Computed values

Calculations on an O atom (bonded to 2 In and 2 Zn; 2.61 Å from the defect) (the lower in coupling of 2 such) at interstitial H (charge -1; as H on metal; nearest metals In at 1.9 Å, In at 2.0 Å, Zn at 2.3 Å, Zn at 2.8 Å and In at 3.2 Å) in amorphous In-Ga-Zn-O (In:Ga:Zn = 3:1:2) with r2SCAN (remark: such values missed their lab check; a learned potential made the glass; usually not the lowest form at this charge) yield a ¹⁷O quadrupole coupling constant (C_Q) of -1.96 MHz and an EFG asymmetry parameter η of 0.75.
Calculations on the reaction O-H* + Si3H8 → O-SiH2(SiH3)* + SiH4 (first ligand exchange) on α-cristobalite SiO2(101) with 4.9 single silanols per nm² (1.63 nm² cell) with r2SCAN+rVV10 yield a zero-point vibrational energy (ZPVE) correction to the barrier from the adsorbed state of -0.06 eV, a zero-point energy of the transition state relative to that of the isolated reactants of -0.03 eV, a zero-point energy correction to the adsorption energy before reaction of 0.03 eV and a ΔZPE (separated reactants → separated products) of -0.06 eV.
Calculations on Au_1 on Nb(100) with PBEsol (remark: the same calculation in r2SCAN+rVV10 missed its lab check on barriers) yield a surface migration energy by the hopping mechanism, easiest direction of 0.658 eV and a barrier for replacement of a surface-layer atom by the adatom (exchange process) of 1.077 eV.
With HSE06 + one-dimensional multiphonon theory, we obtain for a H interstitial ($\mathrm{H_{i}}$) in zinc telluride (ZnTe) (space group F$\bar{4}$3m, No. 216) (total magnetic moment 0 μB for q = +1 and 1 μB for q = 0) (remark: one charge is never the lowest (negative U); such values missed their lab check badly, and real capture can be far faster) a σ$_{n}$(T = 300 K) for direct multiphonon capture of an electron at a defect of charge +1 of 9.7e-14 cm², a σ$_{n}$(T = 150 K) for direct multiphonon capture of an electron at a defect of charge +1 of 2.3e-13 cm², a σ$_{n}$(T = 450 K) for direct multiphonon capture of an electron at a defect of charge +1 of 5.6e-14 cm², an electron capture coefficient C$_{n}$ at 300 K by direct multiphonon capture, initial charge state +1 of 3.3e-06 cm³/s and an activation energy of the electron capture cross-section near 300 K, charge state +1 of -0.03 eV.
Calculations on a bilayer of GaSe-type GaInS2 (S-Ga-In-S from the bottom) in AbbA CaaC stacking (sites lettered from the bottom, anions in capitals) with rev-vdW-DF2 (remark: not checked against measurements) yield an energy referenced to the AbbA BccB configuration of 3.99 meV per unit cell, a perpendicular distance between facing atomic planes of neighbouring layers of 3.038 Å, an electrostatic potential step Δφ across the slab (vacuum above minus below) of -634.4 mV, an ω$_{shear}$ (rigid layers) of 14.9 1/cm and an interlayer breathing mode of rigid layers of 28.1 1/cm.
With r2SCAN+rVV10 on rev-vdW-DF2 geometries, we obtain for an ordered monolayer of the sulfonic acid C4H10O3S (R-SO3H → RSO3* + H*, R = butyl, H* on a surface anion) on bare GaN(10-10) (3.04 molecules per nm², 1 per cell) (remark: this kind of calculation missed its lab check; such changes were mostly too negative) a work function shift ΔΦ on coating (vacuum-level step, excluding band bending) of -0.17 eV.
Calculations on an O atom (neighbours Ga at 1.82 Å (which has 3 O), Ga at 1.91 Å (5 O), Zn at 1.97 Å (5 O); 2.67 Å from the defect) at an O vacancy with one H 2.5 Å away (charge 0; as H on metal; the missing O was bonded to 2 Ga and 1 Zn; the metals nearest to the vacant site are Ga at 1.7 Å, Ga at 1.8 Å, Zn at 2.4 Å, Ga at 2.9 Å and Ga at 3.1 Å) in amorphous oxide of Ga and Zn in the atomic ratio 5:1 with HSE06 on r2SCAN geometries (remark: not checked against measurements; a learned potential made the glass; this form is never the stable one in HSE06) yield a ¹⁷O a$_{iso}$ of -25.9 MHz, a smallest-magnitude principal component of the oxygen-17 hyperfine interaction of -13.4 MHz, a principal ¹⁷O HFCC (middle in magnitude) of -14.2 MHz and a ¹⁷O hyperfine tensor eigenvalue of greatest magnitude of -50.0 MHz.
Calculations on C on O's site next to Y on Hf's site in HfZrO4 (space group Pc) (an ordered alloy, in its lowest form at each charge) with DD-r2SCAN (remark: its two charges lie on unlike sites or axes; not checked against measurements) yield a (-1/+1) level relative to the valence band maximum of 3.59 eV, a shift per unit pressure of the (+1/-1) defect level measured from the valence band edge, E$_{T}$ − E$_{V}$ of 0 meV/GPa and a ∂(E$_{CBM}$ − ε(+1/-1))/∂P of 14 meV/GPa.
With r2SCAN, we obtain for Ce-alloyed polar Pca2₁ HfO$_{2}$ with Ce on 12.5% of cation sites ((111) film, -2% biaxial strain, Hf$_{28}$Ce$_{4}$O$_{64}$ SQS cell, homogeneous polarization switching via the tetragonal phase) (remark: the same calculation in r2SCAN+rVV10 missed its lab check; the tetragonal structure is distorted; real films switch at far lower fields) an intrinsic E$_{c}$ from the steepest slope of the path (forward) of 19.1 MV/cm and an intrinsic coercive field for backward switching, from the steepest slope of the energy path of 12.0 MV/cm.
With PBEsol, we obtain for boron arsenide (BAs) (space group F$\bar{4}$3m, No. 216) (under [111] uniaxial compressive stress) (remark: not checked against measurements) an ideal compressive strength (first maximum of the true stress) of 81.4 GPa and a compressive engineering strain at peak stress of 22 %.
Calculations on aluminum arsenide (AlAs) (space group F$\bar{4}$3m, No. 216) (stretched along [221], otherwise unconstrained) with RPBE yield a Cauchy stress at 1% tensile strain of 1.10 GPa, a Cauchy stress at 2.5% tensile strain of 2.69 GPa, a Cauchy stress at 5% tensile strain of 5.15 GPa, a Cauchy stress at 7.5% tensile strain of 7.31 GPa, a Cauchy stress at 10% tensile strain of 9.14 GPa and a Cauchy stress at 12.5% tensile strain of 10.6 GPa.
With r2SCAN, we obtain for a N–N defect pair ($\mathrm{N_{O}}$–$\mathrm{N_{O}}$) in monoclinic hafnium oxide (space group P2$_{1}$/c, No. 14) (ground-state configuration in each charge state) (remark: not checked against measurements) a relaxation volume in charge state +3 with the Fermi level at the valence band maximum of 3.7 Å³ and a relaxation volume in charge state +3 with the Fermi level at the conduction band minimum of 6.3 Å³.
With ωB97M-V/SMD//B3LYP-D4, we obtain for the first intermediate in the aqueous cleavage of the B-O bond of BF2-OSi(OH)3 (a cluster model of borosilicate glass) by water (helped by NH3) (3 further explicit waters, etchant at 1 mol/L, associative path; at this point: adduct) a Wiberg bond index of the B–O bond to the leaving group of 0.80, an intrinsic atomic orbital partial charge on the central boron atom of 1.00 e and an IAO charge on the leaving O of -0.92 e.
Calculations on Si migration in bulk fcc Rh with RPBE (remark: the same calculation in r2SCAN missed its lab check) yield a Si_Rh–V_Rh pair migration barrier of 1.03 eV.
With r2SCAN+rVV10, we obtain for the reaction AsH* → As* + H* (decomposition of an adsorbed fragment; the group's H moves to a surface Ge atom that is bonded to its site) bridging neighbouring atoms of two dimers in one row (Ge and Ge) on otherwise clean Si(001)-2×1 with a top layer of Ge (2.36 nm² supercell) (remark: not checked against measurements) a reaction energy of 0.27 eV and a reaction energy (to the product, at the best site found) of -0.73 eV.
Calculations on an O atom (bonded to 1 In and 2 Ga; 2.58 Å from the defect) at interstitial H (charge -1; as H on metal; nearest metals Ga at 1.7 Å, Zn at 1.7 Å, Ga at 2.4 Å, In at 2.9 Å and In at 2.9 Å) in amorphous In-Ga-Zn-O (In:Ga:Zn = 3:2:1) with HSE06 on r2SCAN geometries (remark: such values missed their lab check; a learned potential made the glass; usually not the lowest form at this charge) yield a ¹⁷O quadrupole coupling constant (C_Q) of 4.96 MHz.